First-principles data

## Ga2 In5 Sn5 (C2/m)
r2SCAN results
electrons per atom (filled shells, In 5s): 1.3
band centre from the Fermi level (filled shells, In 5s): -4.54 eV
electrons per atom (filled shells, In 5p): 1.7
band centre from the Fermi level (filled shells, In 5p): -4.02 eV
electrons per atom (filled shells, Ga 4s): 1.4
band centre from the Fermi level (filled shells, Ga 4s): -5.35 eV